PBEsol predicts that Li$_\text{Mg}$ in trigonal TiAl$_{2}$MgO$_{6}$ in P-3m1, #164 (1 in every 4 substituted) has a substitutional energy of 4.04 eV. r2SCAN+rVV10 predicts that Ni$_\text{Pd}^{0}$ in monoclinic Ni$_{2}$PdPtSi$_{4}$ in Pm, #6 (supercell of 32 atoms) has a N(E) within ~0.4 eV of E$_{F}$ of 0.289 states/eV per atom.